Q: What does HSE06@PBE give for BiGaO3 in R3c, rhombohedral (-2.25% biaxial strain in the (0001) plane)?
A: The calculated lowest direct bandgap is 4.604 eV.